DFT-PBEsol run on SrNb2O6 (strontium metaniobate) (#12) finished: Debye temperature from elastic wave velocities = 427.0 K
DFT-PBEsol run on TiRu4SiGe2 (#47) finished: Debye temperature from elastic wave velocities = 448.4 K
DFT-PBEsol run on Mn2IrAl (#216) (remark: doubtful) finished: Debye temperature from elastic wave velocities = 465.0 K
MACE-MPA-0 (machine-learned potential) run on Hf4ON4 (#87) finished: Debye temperature from elastic wave velocities = 438.4 K
DFT-PBEsol run on Zr2Ta2WC5 (#12) finished: Debye temperature from elastic wave velocities = 621.8 K
DFT-PBEsol run on HfTiBi (#62) finished: Debye temperature from elastic wave velocities = 252.4 K
DFT-PBEsol run on Nb5Ni (#65) finished: Debye temperature from elastic wave velocities = 339.1 K
SevenNet-0 (machine-learned potential) run on Pt3RhNi2Al6 (#107) finished: Debye temperature from elastic wave velocities = 242.2 K
DFT-PBEsol run on Cu2ZnSiO4 (#12) finished: Debye temperature from elastic wave velocities = 503.9 K
DFT-PBEsol run on Ba3Pd3Cu (#12) finished: Debye temperature from elastic wave velocities = 161.9 K
PET-OMat-S (machine-learned potential) run on Ti8Co5Ir3 (#139) finished: Debye temperature from elastic wave velocities = 361.6 K
DFT-PBEsol run on Rb3As2 (#15) finished: Debye temperature from elastic wave velocities = 139.0 K
DFT-PBEsol run on Sn2SiGe3 (#119) finished: Debye temperature from elastic wave velocities = 295.5 K
DFT-r2SCAN run on K2TaNbO6 (#225) finished: Debye temperature from elastic wave velocities = 666.1 K
PET-OMAD-S+D3(BJ) (machine-learned potential) run on AgAu3Al4S2Te6 (#1) finished: Debye temperature from elastic wave velocities = 169.2 K
DFT-PBEsol run on Tl2MnBr6 (#225) finished: Debye temperature from elastic wave velocities = 130.4 K
DFT-PBEsol run on Mg2PbSe2Te (#36) finished: Debye temperature from elastic wave velocities = 135.9 K
PET-OMAD-S (machine-learned potential) run on GaAl4As5 (#119) finished: Debye temperature from elastic wave velocities = 352.5 K
DFT-r2SCAN run on Ca4MgTeS4 (#71) finished: Debye temperature from elastic wave velocities = 401.3 K
DFT-PBEsol run on CoPdAs6 (#12) finished: Debye temperature from elastic wave velocities = 374.1 K
DFT-PBEsol run on Zr4Zn2S (#12) finished: Debye temperature from elastic wave velocities = 356.0 K
DFT-HSE06 run on BaCa3Au2O4Cl2 (#6) finished: Debye temperature from elastic wave velocities = 240.5 K
DFT-PBEsol run on Ga4AlPSb4 (#160) finished: Debye temperature from elastic wave velocities = 275.0 K
DFT-HSE06 run on Y4SnSbSe2 (#10) finished: Debye temperature from elastic wave velocities = 295.7 K
Stillinger-Weber (force field) run on ZnHg3Te4 (#31) finished: Debye temperature from elastic wave velocities = 150.8 K
DFT-PBEsol run on Hf2CuGe2 (#12) finished: Debye temperature from elastic wave velocities = 341.5 K
DFT-PBEsol run on Hf2Zr3Rh3 (#71) finished: Debye temperature from elastic wave velocities = 251.5 K
DFT-PBEsol run on CsMgKTe2 (#12) finished: Debye temperature from elastic wave velocities = 121.1 K
DFT-HSE06 run on Hf2NiSi2 (#127) finished: Debye temperature from elastic wave velocities = 423.5 K
PET-MAD-S 1.6 (machine-learned potential) run on Cs4Na4Tl4BiSb3 (R3m) finished: Debye temperature from elastic wave velocities = 113.4 K
SevenNet-l3i5 (machine-learned potential) run on Ta3AgAu (#107) finished: Debye temperature from elastic wave velocities = 194.5 K
DFT-PBEsol run on Cd5SSe4 (#82) finished: Debye temperature from elastic wave velocities = 188.7 K